Computed values

Calculations on triclinic S₃SnTl (P1̄) with r²SCAN+rVV10 yield an average Bader charge of Tl of 0.66 e, an average Bader charge of Sn of 1.63 e and an average Bader charge of S of -0.76 e. With r2SCAN, we obtain for rhombohedral AlAu₄LaSc₂ (R3̄m) an average Bader charge of La of 1.65 e, an average Bader charge of Sc of 1.63 e, an average Bader charge of Au of -1.55 e and an average Bader charge of Al of 1.29 e. With r2SCAN, we obtain for Ca2Zn4In3Ga (P-4m2) an average Bader charge of Ca of 1.40 e, an average Bader charge of Zn of -0.31 e, an average Bader charge of In of -0.41 e and an average Bader charge of Ga of -0.34 e. Calculations on Zr6AgAu (I4/mmm) with r2SCAN yield an average Bader charge of Zr of 0.44 e, an average Bader charge of Ag of -1.01 e and an average Bader charge of Au of -1.61 e. With r2SCAN, we obtain for Cu5ZnAl (Cmcm) an average Bader charge of Cu of -0.37 e, an average Bader charge of Zn of 0.20 e and an average Bader charge of Al of 1.67 e. With r2SCAN, we obtain for rhombohedral B₂Mn₇Sc₃ (R3̄m) an average Bader charge of Sc of 1.46 e, an average Bader charge of Mn of -0.30 e and an average Bader charge of B of -1.13 e. With r2SCAN, we obtain for monoclinic Hf₄Ir₃Pd (Pm) an average Bader charge of Hf of 1.74 e, an average Bader charge of Ir of -1.88 e and an average Bader charge of Pd of -1.29 e. With r2SCAN, we obtain for Ir2SnGe (P21/c) an average Bader charge of Ir of -0.76 e, an average Bader charge of Sn of 0.91 e and an average Bader charge of Ge of 0.61 e.